First-principles data

r²SCAN+rVV10 run on Cl8 In1 K1 Pu2 in P2/m finished: calculated minimum direct band gap = 0.76 eV, calculated band gap in the presence of spin-orbit coupling = 0.65 eV